crystal  symmetry  theory  elastic modulus C44 [GPa]  ν_H  Vickers hardness (empirical model) [GPa]  longitudinal wave velocity of the polycrystalline aggregate [km/s]  polycrystalline transverse sound velocity [km/s]  θ_D from the mean sound velocity [K]
AlGa₄P₄Sb  R3m, No. 160  DFT (PBEsol)  37.70  0.264  6.315  5.560  3.150  373.7